First-principles data

At the r²SCAN level, Sc₂Cu₄Si₄H (space group P4mm) (no spin) shows an E_form of -0.34 eV/atom. At the r2SCAN+rVV10 level, Na₂HfCl₆ (space group P2₁/c) shows an E_form of -2.20 eV/atom. As measured, Na2HfCl6 (phase not stated) has a formation enthalpy of -1857 kJ/mol (298 K). At the r2SCAN+U level, NaMoO₂ (space group P1̄) shows an E_form of -1.78 eV/atom. According to HSE06, Sc6WO12 (space group R-3) has an E_form of -3.41 eV/atom. In the lab, it shows a formation enthalpy of -6577.2 kJ/mol. At the PBEsol level, Ba₃Sc₂O₅S (space group P4/mmm) shows an E_form of -3.06 eV/atom. According to r²SCAN, KNa₃WO₅ (space group P1̄) has an E_form of -2.14 eV/atom. At the r²SCAN level, LaPd₂GeP (space group P4/mmm) shows an E_form of -0.99 eV/atom. According to r2SCAN+rVV10, KSn₂Cl₅ (space group I4/mcm) has an E_form of -1.51 eV/atom. According to r²SCAN, Mg₂IrH₇ (space group R3̄m) has an E_form of -0.18 eV/atom. According to r²SCAN, rock-salt YS has an E_form of -2.26 eV/atom. According to r2SCAN+rVV10, ScOF (space group Pca2₁) has an E_form of -4.12 eV/atom. At the r²SCAN level, B₄AsP₃ (space group P4̄3m) shows an E_form of -0.38 eV/atom. According to r2SCAN+D4, TaS₂ (space group P6₃mc) has an E_form of -1.19 eV/atom. In the lab, TaS2 (hexagonal) shows a formation enthalpy of -1.223 eV/atom (298 K). At the r²SCAN level, Ca₂CuGaC₆ (space group P6̄m2) shows an E_form of -0.21 eV/atom. At the r²SCAN level, ScMg₂ (space group P6₃/mmc) shows an E_form of 0.01 eV/atom. At the r²SCAN level, tetrataenite (FeNi) shows an E_form of -0.10 eV/atom.